First-principles data

According to rSCAN, Si2GeC (space group P-4m2) (remark: doubtful: the cell and its end members may not have kept one structure) has an energy of mixing from SiGe and SiC in the F-43m structure of 460.2 meV/atom.
At the DFT-PBEsol level, Si4GeC3 (space group P-43m) shows an energy of mixing from SiGe and SiC in the F-43m structure of 396.6 meV/atom.